{"formula": "Mg4O3Te5", "sg": "R3, No. 146", "xc": "LDA", "remark": "doubtful: the cell and its end members may not have kept one structure", "ΔH_mix relative to MgO2 (Pa-3) and MgTe2 (Pa-3) [meV atom⁻¹]": 46.28}